Task: estimate the HSE06 result for Cr3 V1 (010) (Cmcm) (t_film = 8.0 Å) (remark: doubtful: it includes the strain energy of another functional's geometry).
Answer: surface energy 3.60 J/m²

Q: What does HSE06+D3(BJ) give for neutral antisite indium on the aluminum sublattice (In_Al) in Al1 In1 Se3 (Cmc21) (30-atom cell, chemical potentials of the pure elements) (remark: doubtful: it includes the strain energy of another functional's geometry)?
A: The defect formation energy is 0.81 eV.

Task: estimate the HSE06 result for In2GeTe6 (C2/c).
Answer: mean electron mass 0.42 electron masses

Task: estimate the SOGGA result for vanadium replacing zinc in hexagonal ZnS (1-in-24 replacement).
Answer: net spin moment of the cell 3.005 μB and largest spin moment on one atom 2.402 μB

Task: estimate the r²SCAN result for Hf1 Ni6 Zn1 (P-6m2).
Answer: net moment 0.11 μB per atom

Q: What does LDA give for Ga1 I5 Rb4 (100) (I4) (t_film = 11.2 Å) (remark: doubtful: it includes the strain energy of another functional's geometry)?
A: The surface energy is 0.19 J/m².

Q: What does r²SCAN give for B2 C1 La1 Pt2 (100) (I4/mmm) (t_film = 3.8 Å)?
A: The mean distance to the nearest neighbour is 1.884 Å, the distance between the film's outermost nuclei is 1.816 Å and the shortest distance between two atoms is 1.494 Å.

Task: estimate the EAM (force field) result for Fe3Co2Ni5 (P2/m).
Answer: volume 11.2 Å³ per atom